Within LAK on r2SCAN geometries, an In atom (bonded to 6 O; 3.63 Å from the defect) at interstitial H (charge +1; as a hydroxyl; nearest metals In at 2.5 Å, In at 2.6 Å, Ga at 2.6 Å, In at 3.0 Å and In at 3.3 Å) in amorphous In-Ga-O with In:Ga = 2:1 (remark: such values missed their lab check, which had only other elements; a learned potential made the glass) is found to have a ¹¹⁵In NMR quadrupolar coupling parameter C_Q of -191 MHz.
The Br_O defect in monoclinic gallium sesquioxide (on the O site with 3 Ga neighbours at a mean 1.91 Å, net spin 1 μB at charge +2 and 0 μB at charge +1) was studied in HISS (remark: one charge is never the lowest (negative U); the carrier changes its orbital on the way; the host also self-traps holes; from an extrapolated curve; such barriers missed their lab check, and real ones can be far lower), where its classical barrier to hole trapping by the defect in charge state +1, from configuration-coordinate curves equals 0.07 eV.
Within r2SCAN+rVV10, the band of the wag of CH2 bonded to C and Zn (mixed with the rock of CH3 bonded to C; one mode per cell) at the reacting site after the step O-H* + ZnEt2 → O-ZnEt* + C2H6 on amorphous InGaZnO4 slab bearing 6.9 OH per square nanometer of surface (1.2 nm² cell) (remark: one small patch, and a learned potential made the glass; noisy force constants; the product may have lower forms) is found to have an assigned motion's contribution to the vibrational band of 51 %.
Within r2SCAN, substitutional carbon (C_O) with additional hydrogen near the a-SiO2/a-InGaZnO4 heterointerface (4.0 Å into the amorphous InGaZnO4 from interface 1) (remark: one site in one model; includes a wider rearrangement of the stack; an unsure charge correction; the passivant doesn't stay bonded at the defect; not checked against measurements) is found to have a H binding energy relative to interstitial H 6.0 Å into a-InGaZnO4, positive if bound, E_F at the VBM of a-InGaZnO4 of 0.52 eV, an energy to release H to an interstitial site 6.0 Å into amorphous InGaZnO4, Fermi level at mid-gap of amorphous InGaZnO4 of 0.52 eV and an E_b(H) referenced to H interstitial 6.0 Å inside a-InGaZnO4, bound > 0, E_F = E_C of a-InGaZnO4 of 0.33 eV.
Within HSE06, Se_Si–F_i in diamond cubic elemental silicon (net spin 0 μB at charge +1 and 1 μB at charge 0) (remark: it has rearranged away from the named sites; depends on the cell's size; such values missed their lab check) is found to have an emission FWHM at 0 K for hole capture in charge state 0 of 0.05 eV.
The reaction SbH3(g) → SbH2* + H* (dissociative adsorption; SbH2 goes to the Sn atom and H to the Ge atom) at the two atoms of one dimer (bare Ge and bare Sn) on 2×1-reconstructed Ge(001), otherwise H-terminated (2.56 nm² cell) was studied in transition-state theory on r2SCAN+rVV10 (remark: this method missed its lab check on barriers; one fragment hasn't reached its own site), where its common logarithm of the barrier-crossing frequency per free site, in s⁻¹, from the gas at 1 Torr and 300 °C equals 4.5, its common logarithm of the barrier-crossing frequency per free site, in s⁻¹, from the gas at 1 Torr and 400 °C equals 4.2, its common logarithm of the barrier-crossing frequency per free site, in s⁻¹, from the gas at 1 Torr and 500 °C equals 4.0, its log10 k (s⁻¹) for barrier crossing from the adsorbed state, 300 °C equals 8.5, its log10 k (s⁻¹) for barrier crossing from the adsorbed state, 400 °C equals 9.0 and its log10 k (s⁻¹) for barrier crossing from the adsorbed state, 500 °C equals 9.4.
Li on Ga's site next to interstitial Li in wurtzite GaN (P63mc) (charge -1, atom: N with 3 Ga at 1.90 to 1.92 Å and 2 Li at 1.90 to 2.23 Å, 1.9 Å from the defect) was studied in HSE06 ΔSCF on r2SCAN geometries (remark: such values missed their lab check), where its N 1s core-level shift relative to the perfect crystal equals -1.09 eV.
N_O–Li_i in α-quartz silicon(IV) oxide (charge -1, spin 1/2, about C1 symmetry, nucleus: N with 2 Si at 1.62 to 1.63 Å and 1 Li at 1.89 Å, part of the defect, 4.43 Å from the atom with the most spin) was studied in r2SCAN on HSE06 geometries (remark: this charge is never the stable one), where its e²Qq/h (¹⁴N) equals 1.18 MHz and its net spin within the atom's Voronoi cell equals 0.002 electrons.
Within HSE06, As on Ga's site near the interface of HfO2 on GaAs(110) (1.1 Å into the GaAs from interface 2, the lower (110) face of GaAs against HfO2, at a site bonded to 3 As + 1 O) (remark: one site in one model; this method missed its lab check) is found to have a U_eff (q = +1) of -0.37 eV.
Within harmonic transition-state theory on rev-vdW-DF2, the reaction BH2OC(CH3)(CHC(CH3)(O))* → acac* + BH2* on Ru(10-11) (acac: acetylacetonate) (remark: this method missed its lab check on barriers; a lower, chelated state may have been missed) is found to have a log10 k_fwd (s⁻¹) at 200 °C of 4.5, a log10 k_fwd (s⁻¹) at 300 °C of 5.9 and a log10 k_fwd (s⁻¹) at 400 °C of 6.9.
Within r2SCAN ΔSCF on HSE06 geometries, an added P atom (bonded to 3 N at 1.70 to 1.76 Å; 2.1 Å into the amorphous Si3N4 from the interface) at a Si dangling bond (backed by three N) with P in place of the Si (charge 0; 2.1 Å into the amorphous Si3N4 from the interface) in a stack of SiO2 film on Si3N4 (remark: atoms' shifts narrowly missed their lab check; one small model of the interface) is found to have a P 2p3/2 core-level binding energy referenced to the a-Si3N4 VBM (calibrated against one experimental line) of 130.71 eV.
Within r2SCAN, Sc migration by the vacancy mechanism in NbC (Fm-3m) (on Nb's site, paired with a vacancy of Nb, rich limits set by the pure elements or spontaneous vacancies, ignoring other compounds) (remark: this method missed its lab check; diffusion in real samples may be far faster) is found to have an activation energy of diffusion with equilibrium vacancies, Nb-rich of 8.22 eV and an activation energy of diffusion with equilibrium vacancies, C-rich of 8.16 eV.
Al_Y–Zr_Y in cubic yttrium sesquioxide (Ia-3) (charge +1, C1 symmetry, local vibrational mode: the 2nd highest of 2 found about its light atoms, mostly of atoms other than the defect's Al) was studied in HSE06 at r2SCAN's lattice (remark: its lab check passed, but had no case like this; the structure may be metastable in r2SCAN), where its harmonic frequency ω equals 654 cm-1.
Within DD-PBE0 on HSE06 geometries, Al_B–C_B in h-boron nitride (at the measured lattice, charge 0, spin 1/2, about C1 symmetry, nucleus: B with 3 N at 1.41 to 1.49 Å, 2.58 Å from the atom with the most spin) is found to have an isotropic component of the boron-11 hyperfine interaction of 3.11 MHz, a dipolar hyperfine coupling T of ¹¹B (A∥ = a_iso + 2T) of 2.43 MHz, a ¹¹B quadrupolar coupling constant C_Q of 3.41 MHz and a net spin within the atom's Voronoi cell of 0.041 electrons.
One H2 molecule in amorphous-phase In2O3 (at one cell's lowest site, centred 2.08 Å from the nearest atom of the undisturbed glass, closest contact H to O 1.89 Å, at rest) was studied in r2SCAN+rVV10 (remark: a learned potential made the glass; for the intact gas, which may also react with the glass), where its rigid-host harmonic ω_max of the guest equals 3970 cm-1, its 2nd highest harmonic frequency from the guest-only partial Hessian equals 910 cm-1, its harmonic vibrational frequency of the guest's 3rd highest mode with the glass atoms frozen equals 760 cm-1, its 4th highest harmonic eigenfrequency of the guest with the glass immobilised equals 590 cm-1, its 5th highest harmonic eigenfrequency of the guest with the glass immobilised equals 440 cm-1 and its 6th highest harmonic eigenfrequency of the guest with the glass immobilised equals 420 cm-1.
one H atom on free-standing monolayer h-BN, single B vacancy with 3 rim atoms replaced by O was studied in r2SCAN+rVV10 (remark: r2SCAN+rVV10 missed the one such barrier measured), where its ΔE from the free atom to the saddle point for through-sheet diffusion equals 1.08 eV, its energy at the penetration saddle point, ½ H2 reference equals 3.41 eV and its energy at the highest point of the path through the sheet, relative to an adatom on the pristine sheet equals 1.15 eV.
I transfer to the surface (TaI5* → TaI4* + I*) on the Al-terminated Al3Ta(110) slab with a preadsorbed H layer of 17.2 atoms nm⁻² (1.4 nm² cell) was studied in r2SCAN+rVV10//rev-vdW-DF2 (remark: the same calculation in rev-vdW-DF2 missed its lab check on clean surfaces' barriers; the surface itself rearranges; it may split as it lands; the search may have missed a lower arrangement of the layer; may include a further rebuilding of the surface), where its activation barrier relative to the adsorbed reactant equals 0.07 eV.
A neutral In atom on Si's site in clean Si(001)-2×1, with its top layer of P (2.36 nm² cell) was studied in r2SCAN+rVV10, where its Hirshfeld charge of the In atom (in the second atomic layer) equals 0.18 e, its Hirshfeld charge of the In atom (in the third atomic layer (between the dimer rows)) equals 0.08 e, its Hirshfeld charge of the In atom (in the fourth atomic layer (between the dimer rows)) equals 0.08 e, its Hirshfeld charge of the In atom (in the fourth atomic layer (under a dimer row)) equals 0.06 e, its Hirshfeld charge of the In atom (in the sixth atomic layer) equals 0.08 e and its Hirshfeld charge of the In atom (in the ninth atomic layer) equals 0.08 e.
Within HSE06 ΔSCF on r2SCAN+rVV10 geometries, a Ti atom (bonded to 4 Cl, and to 2 O of the surface) of intact adsorbed TiCl4 on ZrO2(-111) (monoclinic, hydroxylated, bridging OH at 4.5 nm⁻²) (coverage 0.75 per nm²) (remark: not checked against measurements; a bond of the surface opens; less sure, as electrons probably drifted into a level that the hole pulls down; less sure for a transition metal in a compound) is found to have a Ti 2p3/2 CLS relative to Ti coordinated to 4 Cl in an isolated TiCl4 molecule of -2.00 eV.
gaseous NbF5(py) (name: pentafluoro(pyridine)niobium) was studied in ωB97M-V without VV10//ωB97X-D3(BJ), where its electric dipole moment equals 6.91 D.
Within r2SCAN+rVV10//rev-vdW-DF2, cyclo[CH(SiI3)CHCHCHCH] ring on Si-terminated ZrSi2(021) with lattice constants c < a < b (remark: the same calculation in rev-vdW-DF2 missed its lab check) is found to have an E_ad (negative = bound) of -1.87 eV and an E_f (vs. HI(g), SiH4(g), CH4(g), H2(g)) of 2.62 eV.
Within r2SCAN, an O atom (bonded to 2 Ga and 1 Zn; 2.67 Å from the defect) at interstitial H (charge -1; as H on metal; nearest metals Zn at 1.7 Å, Ga at 1.7 Å, Zn at 2.8 Å, Ga at 3.1 Å and Ga at 3.1 Å) in amorphous Ga-Zn-O with Ga:Zn = 5:1 (remark: such values missed their lab check; a learned potential made the glass; usually not the lowest form at this charge) is found to have a NQCC C_Q for ¹⁷O of 4.62 MHz and a η_Q of 0.85.
Within r2SCAN, H interstitial near the o-HfO2(100)/a-Al2O3 interface (3.5 Å into the amorphous Al2O3 from interface 1, bonded to 1 O at charge +1, bonded to 2 Al at charge -1) (remark: one site in one model; a metastable level in HSE06; the same calculation in HSE06 missed its lab check) is found to have a CTL (0/-1) relative to the o-HfO2 VBM of 1.77 eV.
Within PW6B95-D3(BJ)//ωB97X-D3(BJ), the pre-reaction complex of the gas-phase insertion CuCl + SiHCl → Cu(SiHCl2) (singlet) (remark: not checked against measurements) is found to have a ΔH(298 K) relative to separated reactants of -170.4 kJ mol⁻¹.